In4Bi3Sb in #107 by HSE06 => density of states N(E) averaged over approximately EF ± 0.4 eV 0.274 states/eV per atom, highest Gamma-point phonon wavenumber of the calculated cell 140.5 cm^-1, energy of mixing ΔE_mix (reference states: InBi and InSb, both in space group P4/nmm) 2.465 meV per atom
NaCa2AgBr6 in #146 by LDA => V/N 27.8 Å³/atom
Ba2AgAu4Bi3 in #115 by PBEsol+D3(BJ) => formation energy from the elements -0.48 eV per atom
ordered Sr0.75Ca0.25RuP in #107 by PBEsol+DMFT => largest lasting magnetic moment of any d shell in the paramagnetic regime 0.000 μ_B, maximum instantaneous local moment of a d shell 1.415 μ_B, ratio of the quasiparticle effective mass to the band mass 1.048
CoNi3S4 in #215 by PBEsol => V/N 15.8 Å³/atom
CaZnAsF in #129 by PBEsol => formation energy from the elements -1.86 eV per atom
wurtzite InAs in P63mc, -1% uniaxial strain along [11-20] by r2SCAN+D3(BJ)-ATM+SOC => E(ε) − E(0) 0.701 meV per atom, tension-positive uniaxial stress -0.798 GPa
HgBeZn2S4 in R3m by PBEsol => V/N 19.3 Å³/atom